When a neutral interstitial Li atom (Li$_\text{i}$) in wurtzite AlAs (As-rich case, periodic cell with 48 atoms) is calculated with DFT (LDA) (remark: doubtful: it includes the strain energy of another functional's geometry), the defect formation enthalpy ΔH$_f$ is 0.3 eV.

We ran optB88-vdW on the neutral Nb vacancy (V$_\text{Nb}$) (14-fold site) in TiNb$_2$As (P1) (32-atom host supercell, chemical potentials taken from the elemental phases) (remark: doubtful: it includes the strain energy of another functional's geometry) and found that its defect formation enthalpy ΔH$_f$ is 2.6 eV.

We ran AM05 on neutral antisite Ca on the Pt sublattice in Ca2PtNiN (P4/mmm) (30-atom cell, μ_i = μ_i(pure element)) (remark: doubtful: it includes the strain energy of another functional's geometry) and found that its defect formation enthalpy ΔH$_f$ is 1.9 eV.

We ran DFT (PBEsol) on a neutral Cd interstitial in Cd5Hg2ZnS8 (P1) (32-atom cell, from the pure elements) and found that its defect formation enthalpy ΔH$_f$ is 0.9 eV.

We ran DFT (PBEsol) on a neutral interstitial H atom (H$_\text{i}$) in Y$_2$MnSnO$_6$ (R3) (40-atom host supercell, chemical potentials taken from the elemental phases) and found that its defect formation enthalpy ΔH$_f$ is 1.2 eV.

We ran DFT (PBEsol) on a neutral Ir antisite on the Ta site (Ir$_\text{Ta}$) (site 2 of 4) in TaVIr$_2$Ge$_2$ (Pm) (48-atom host supercell, chemical potentials taken from the elemental phases) and found that its defect formation enthalpy ΔH$_f$ is 2.5 eV.

When a neutral Ca interstitial in CaPt3P (I4mm) (25-atom cell, from the pure elements) is calculated with DFT (PBEsol) (remark: doubtful: the cell, or its vacuum, may be too small for this result), the defect formation enthalpy ΔH$_f$ is 2.7 eV.

We ran vdW-DF on the neutral Cd vacancy (V$_\text{Cd}$) (site 1 of 2) in CdSnO$_2$ (Pmm2) (24-atom host supercell, chemical potentials taken from the elemental phases) (remark: doubtful: a label or description may not fit the structure that was computed) and found that its defect formation enthalpy ΔH$_f$ is 3.0 eV.

We ran MS-B86bl on a neutral interstitial C atom (C$_\text{i}$) in LaPd$_2$GaGe (P4/nmm) (30-atom host supercell, chemical potentials taken from the elemental phases) (remark: doubtful: it includes the strain energy of another functional's geometry) and found that its defect formation enthalpy ΔH$_f$ is 2.4 eV.

We ran DFT (PBEsol) on the neutral Ir vacancy (V$_\text{Ir}$) (6-fold site) in MgIr$_2$ (P6$_3$/mmc) (Ir-rich case, periodic cell with 36 atoms) and found that its defect formation enthalpy ΔH$_f$ is 2.5 eV.

When a neutral As antisite on the Cu site (As$_\text{Cu}$) (12-fold site) in CaCu$_6$As$_2$ (P4/mmm) (36-atom host supercell, chemical potentials taken from the elemental phases) is calculated with MACE-MPA-0 (machine-learned potential), the defect formation enthalpy ΔH$_f$ is 0.0 eV.

We ran r2SCAN+rVV10 on a neutral Ga antisite on the S site (Ga$_\text{S}$) in In$_3$GaTe$_3$S (Cm) (32-atom host supercell, chemical potentials taken from the elemental phases) and found that its defect formation enthalpy ΔH$_f$ is 1.6 eV.

We ran N12 on a neutral Co-on-Ti antisite in Ti2RhCo5 (I4/mmm) (32-atom cell, from the pure elements) (remark: doubtful: it includes the strain energy of another functional's geometry) and found that its defect formation enthalpy ΔH$_f$ is 2.1 eV.

We ran hybrid DFT (HSE06) on a neutral Bi antisite on the Pd site (Bi$_\text{Pd}$) (site 2 of 5) in ZrPd$_{14}$Bi (P4/mmm) (32-atom host supercell, chemical potentials taken from the elemental phases) (remark: doubtful: it includes the strain energy of another functional's geometry) and found that its defect formation enthalpy ΔH$_f$ is -1.5 eV.

We ran DFT (PBEsol) on a neutral interstitial H atom (H$_\text{i}$) in In$_7$P$_5$Sb$_2$ (P1) (28-atom host supercell, chemical potentials taken from the elemental phases) (remark: doubtful) and found that its defect formation enthalpy ΔH$_f$ is 1.3 eV.

When a neutral Li interstitial in In8P7As (Pmmm) (32-atom cell, from the pure elements) is calculated with N12 (remark: doubtful: it includes the strain energy of another functional's geometry), the defect formation enthalpy ΔH$_f$ is -0.9 eV.

When a neutral interstitial C atom (C$_\text{i}$) in Hf$_2$AsP (R3m) (52-atom host supercell, chemical potentials taken from the elemental phases) is calculated with hybrid DFT (HSE06) (remark: doubtful: it includes the strain energy of another functional's geometry), the defect formation enthalpy ΔH$_f$ is 3.1 eV.

When a neutral Cu antisite on the S site (Cu$_\text{S}$) (3-fold site) in ZrCuGaS$_3$ (Cmcm) (36-atom host supercell, chemical potentials taken from the elemental phases) is calculated with DFT (r2SCAN), the defect formation enthalpy ΔH$_f$ is 3.5 eV.

When a neutral Pt interstitial in Sr3Pt4Al4 (I-42m) (33-atom cell, from the pure elements) is calculated with DFT (PBEsol), the defect formation enthalpy ΔH$_f$ is 0.3 eV.

We ran SOGGA on the neutral Si vacancy (V$_\text{Si}$) in SrCaSi (F$\bar{4}$3m) (24-atom host supercell, chemical potentials taken from the elemental phases) and found that its defect formation enthalpy ΔH$_f$ is 1.5 eV.

When a neutral As-on-Al antisite (site 3 of 5) in InAl7As8 (Pmm2) (32-atom cell, from the pure elements) is calculated with DFT (PBEsol), the defect formation enthalpy ΔH$_f$ is 2.2 eV.

When neutral interstitial F (F$_\text{i}$) in Na$_2$SnF$_6$ (P4$_2$/mnm) (36-atom host supercell, chemical potentials taken from the elemental phases) is calculated with SevenNet-0 (machine-learned potential), the defect formation enthalpy ΔH$_f$ is 0.5 eV.

When a neutral P vacancy (site 2 of 2) in beta-KP2SbSe6 (P21) (40-atom cell, from the pure elements) is calculated with hybrid DFT (HSE06), the defect formation enthalpy ΔH$_f$ is 1.8 eV.

We ran optB88-vdW on neutral interstitial Se (Se$_\text{i}$) in BiSb$_5$Se$_3$Te$_6$ (P3m1) (45-atom host supercell, chemical potentials taken from the elemental phases) (remark: doubtful: it includes the strain energy of another functional's geometry) and found that its defect formation enthalpy ΔH$_f$ is 1.6 eV.